We ran LDA + Kubo-Greenwood on PBEsol geometries on randomly distributed Si vacancies in pentamolybdenum trisilicide (I4/mcm, tetragonal) (mean over directions with stationary atoms, defect-to-lattice-site ratio 6.2:100, or 17% of the silicon positions) (remark: not checked against measurements; may be somewhat high, as the method gives the perfect crystal a resistivity too) and found that its residual resistivity is 91.0 μΩ cm and its residual resistivity per defect concentration is 15 μΩ cm per % of sites. We ran r2SCAN + Kubo-Greenwood on PBEsol geometries on amorphous V3Si (melt-quenched, atoms at rest) (remark: this method missed its lab check on glasses; a learned potential made the glass) and found that its residual resistivity is 167 μΩ cm.